| crystal | symmetry | case | theory | remark | defect formation energy at the valence band maximum (q = +1) [eV] | defect formation energy at the valence band maximum (q = 0) [eV] | defect formation energy at the valence band maximum (q = -1) [eV] |
|---|---|---|---|---|---|---|---|
| Ag2GaAlS4 | I-4 | Sr on the Ag site, growth environment most conducive to this defect, lattice site 2c (0, 0.5, 0.25) | r²SCAN with HSE06 band edges | - | 0.08 | 2.74 | 5.84 |
| Rb2NaHoF6 | I4/m | H in an interstitial position, growth conditions giving the lowest defect formation energy | r²SCAN with HSE06 band edges | - | -3.49 | 3.40 | 8.83 |
| K3Au3Sb2 | R-3m | O on Sb's site, in the growth that favours it most | r²SCAN+rVV10 with HSE06 band edges | - | 1.47 | 2.44 | 3.47 |
| AsS2 | P2_1 | P on the S site, Wyckoff site 2a, (x, y, z) = (0.4, 0.82, 0.25), atomic chemical potentials minimizing the defect formation energy | r²SCAN+rVV10 with HSE06 band edges | further charges may be stable | 1.26 | 1.96 | 2.65 |